DFT results

- gallium aluminum indium oxide Ga6AlInO12 in P1: MACE-MPA-0 (machine-learned potential) (remark: doubtful: the cell and its end members may not have kept one structure) energy of mixing from Ga3AlO6 and Ga3InO6 in the Cm structure -2.634 meV/atom